Calculated properties

According to DFT-r2SCAN, an O atom (bonded to 3 In and 1 Zn at 1.89 to 2.29 Å) in amorphous InGaZnO4 (cooled at 3 K/ps) (defect-free, quenched sample 7) (remark: such values missed their lab check; a learned potential made the glass) has a quadrupole coupling C_Q of ¹⁷O of 1.19 MHz and a field-gradient asymmetry η of 0.33.